We ran r2SCAN-D4/SMD//B3LYP-D4 on the aqueous cleavage of the Si-Si bond of Si(SiH3)F2-SiH3 (a cluster model of silicon) by acid hydrolysis with H3O⁺ (3 further explicit waters, etchant at 1 mol/L, an alternative to the lowest path found, associative path) (remark: this method missed its lab check; probably too high, as the hydronium must stay beside the bond) and found that its largest free energy barrier at 25 °C measured from the reactants or any preceding minimum is 144.1 kJ mol⁻¹.
When gaseous Ir(allyl)(CO)3⁺ (doublet, cation of: (allyl)tricarbonyliridium) is calculated with ωB97X-D3(BJ), the zero-point energy is 2.645 eV.
We ran rev-vdW-DF2 on r2SCAN+rVV10 geometries on the reaction Zn-O + HF → Zn-F + H-O of one molecule with one Zn-O bond in amorphous InGaZnO4 (at one 2.08 Å bond picked as typical, with the attacked Zn bonded to 5 O, and the leaving O to 3 Zn and 1 In at angles of 86°, 110° and 116° to the bond) (remark: the same calculation in r2SCAN+rVV10 missed its lab check on reaction energies; a learned potential made the glass; other bonds change too; the search is unsure in glasses with a metal; the molecule falls apart with no barrier) and found that its E(product) − E(empty glass) − E(free molecule) is -0.16 eV.
We ran a collision-limit estimate on PBE0-D3(BJ) on the gas-phase reaction SiCl3(NMe2) → SiCl2(NMe2) + Cl (remark: not checked against measurements) and found that its log10(k∞,max/s⁻¹) at 200 °C is -32.3, its log10(k∞,max/s⁻¹) at 300 °C is -23.6 and its log10(k∞,max/s⁻¹) at 400 °C is -17.6.